Crystal	Symmetry	Case	Theory	Remark	Result
monoclinic (P21/c) Hf0.5Zr0.5O2 with Sc on 12.5% of the cation sites and compensating vacancies on 3.12% of the O sites	-	clamped to the polar phase's (001) plane at -2% biaxial strain, in its own lowest orientation, one quasi-random Hf14Zr14Sc4O62 cell	r2SCAN+rVV10	-	effective coordination number of O 3.4; average bond distance of O to its bonded neighbors 2.106 Å
CF$_{2}$ adsorbed on Ru(0001) precovered with 1 ML H in fcc hollows	-	coverage 0.99 per nm², intact	rev-vdW-DF2	at best metastable, as a reacted form is lower in r2SCAN+rVV10; a bond of the surface opens	minimum C-Ru distance between adsorbate C and surface Ru 2.06 Å
zinc-blende AlAs	F-43m	Cu on Al's site, charge -2	DFT-HSE06	-	isotropic on-site force constant of Cu 5.3 eV/Å²
amorphous InGaZnO4 (cooled at 270 K/ps)	-	O atom (bonded to 1 In, 1 Ga and 1 Zn at 1.92 to 2.08 Å), defect-free, quenched sample 8	DFT-r2SCAN	such values missed their lab check; a learned potential made the glass	C_Q(¹⁷O) 3.94 MHz; asymmetry parameter of the nuclear quadrupole interaction 0.60